First-principles data

non-crystalline InGaZnO4 formed by cooling at 3 kelvin per picosecond, In atom (neighbours O at 2.05, 2.09, 2.18, 2.24 and 2.25 Å; nearest metal In at 3.13 Å; 2.4 Å from the defect) at an O vacancy (charge +1; the missing O was bonded to 2 In and 1 Ga; nearest metals Ga at 1.7 Å, In at 1.9 Å, In at 2.4 Å, Zn at 3.2 Å and Zn at 3.3 Å) by LAK on r2SCAN geometries (remark: a learned potential made the glass; this form is never the stable one in HSE06) => l = 0 component of the spin population in the atom's PAW augmentation sphere -0.001 electrons, l = 1 projected spin population in the atom's PAW augmentation sphere -0.001 electrons, local d spin magnetization in the PAW sphere 0.001 electrons